Calculated properties

1. interstitial Zn atom in hydrogenated amorphous silicon containing 10 at.% hydrogen, E_F at midgap: r2SCAN+rVV10 on r2SCAN geometries (remark: not checked against measurements; a learned potential made the glass; no lower charge was tried) most stable charge state 0.00 e
2. Si [Fd-3m], Pb_Si at the perfect screw dislocation, Burgers vector 1/2⟨110⟩, line along ⟨110⟩, core structure: glide set, reconstructed with a double period, one defect per 15.4 Å of line: HSE06 on r2SCAN geometries (remark: not checked against measurements) most stable charge state (at the core, Fermi level at mid-gap) 0.00 e, most stable charge state (in the bulk, Fermi level at mid-gap) 0.00 e
3. Ir interstitial in a-AlN, E_F at midgap: HSE06 on r2SCAN geometries (remark: not checked against measurements; a learned potential made the glass) most stable charge state 0.00 e
4. added La atom in a-SiCN:H (H content 21 at.%), E_F at midgap: DFT (r2SCAN) (remark: not checked against measurements; the glass is a bond-switching model; the guest binds to a flaw of the glass in some cells) most stable charge state 1 e